rhombohedral In4AlN5 (R3m), -4.5% uniaxial deformation along [1-100]; SCAN (remark: doubtful: the gap is so narrow that the bands may be crossed or inverted); calculated direct band gap 0.100 eV
hexagonal Sc3Cu4Si2 (P-62m), fixed Sc3Zn4Si2 cell; DFT-PBEsol; density of states within about 0.2 eV of the Fermi energy 0.607 states/eV per atom